Calculated properties

crystal  system  theory  remark  result
clean (1̄11) facet of m-HfO₂  ligand transfer O* + CF4 → O-CF3* + F*, which hands F to a top Hf atom (originally bonded to 6 O), surface area of 1.31 nm² per cell  transition-state theory on rev-vdW-DF2//r²SCAN+rVV10  not checked against measurements  log10 r (r in s⁻¹ per free site) from the gas phase at 1 Torr, 150 °C -17.1; log10 r (r in s⁻¹ per free site) from the gas phase at 1 Torr, 250 °C -13.4; log10 r (r in s⁻¹ per free site) from the gas phase at 1 Torr, 350 °C -10.9; common logarithm of the elementary-step rate constant in s⁻¹ at 150 °C, referenced to the adsorbed state -9.2; common logarithm of the elementary-step rate constant in s⁻¹ at 250 °C, referenced to the adsorbed state -5.1; common logarithm of the elementary-step rate constant in s⁻¹ at 350 °C, referenced to the adsorbed state -2.3
amorphous SiO₂ with 4.1 OH per 100 Å² of surface  reaction [C4H10O3P]* + Mo(PhEt)2 → [C4H10O3P]Mo(PhEt)* + PhEt (Mo(PhEt)2 = bis(ethylbenzene)molybdenum) at a full inhibitor layer of butylphosphonic acid (bound by BuPO3H2 + OH* → PC4H10O3* + H2O; 3.4 per nm²), less one molecule per cell,, supercell area 1.45 nm², p_gas = 10 Pa  transition-state theory on r²SCAN+rVV10  not checked against measurements; no saddle was found; one patch of a glass that a learned potential made; the products lie above the transition state; the slab has a lower form; with estimated vibrations  log10 of the net rate per site in s⁻¹ at 150 °C, for this reaction in the absence of competing ones -28.4; log10 of the net rate per site in s⁻¹ at 250 °C, for this reaction in the absence of competing ones -22.7; log10 of the net rate per site in s⁻¹ at 350 °C, for this reaction in the absence of competing ones -18.8
amorphous InGaZnO₄ cooled from the melt at 3 K/ps  Ga atom (neighbours O at 1.90, 1.91, 1.95 and 2.04 Å; H at 1.58 Å; nearest metal Ga at 2.81 Å; 1.58 Å from the defect) at interstitial H (charge -1; as H on metal; nearest metals Ga at 1.6 Å, Zn at 2.0 Å, Zn at 2.4 Å, Ga at 3.1 Å and Zn at 3.1 Å)  r²SCAN ΔSCF  not checked against measurements; a learned potential made the glass; usually not the lowest form at this charge; without the cell's charged background, about 0.2 eV higher per unit of positive charge  XPS chemical shift ΔEb of the Ga 2p level relative to its mean in the defect-free film -0.38 eV
gaseous IrH2⁺  triplet, cation of: iridium dihydride  PBE0-D3(BJ)//ωB97X-D3(BJ)  the singlet is spin-contaminated, so the true gap is probably about twice this  electronic energy of the singlet state with respect to the triplet state 0.30 eV
CH₂CO* dissociation into CH₂* and CO* on Ru(0001)  -  rev-vdW-DF2  this method missed its lab check; no saddle, as the path falls straight to the products  forward barrier on the proposed reaction coordinate, measured from the adsorbed reactant 0.41 eV; E_max of the proposed path vs. gas-phase reactant -1.67 eV
silicon-I  interstitial Si, charge-state-specific ground-state geometry  HSE06  -  change in defect formation energy at -1.5% volumetric strain under hydrostatic deformation, charge state 0 115 meV; change in defect formation energy at +1.5% volumetric strain under hydrostatic deformation, charge state 0 -114 meV; ΔEf at -2% biaxial strain in the (001) plane, lowest-energy defect orientation, q = 0 142 meV; ΔEf at +2% biaxial strain in the (001) plane, lowest-energy defect orientation, q = 0 -262 meV; strain-induced shift in formation energy for the lowest-energy defect orientation, uniaxial stress along [110], -1% strain, q = 0 -4 meV; strain-induced shift in formation energy for the lowest-energy defect orientation, uniaxial stress along [110], +1% strain, q = 0 -118 meV
Mo(110), with half a layer of O in threefold hollows (2×1)  etch step *Mo + *OH + HBr(g) → *Mo-Br + H2O(g) (HBr turning OH into H2O; once the site has reacted with 1 HBr), surface area of 1.12 nm² per cell  rev-vdW-DF2//r²SCAN+rVV10  not checked against measurements  reactant adsorption energy before reaction (negative means binding) -0.32 eV; reaction energy at infinite separation of both reactants and products -0.68 eV; energy of reaction at the most favorable site found, from isolated reactants to desorbed products -0.83 eV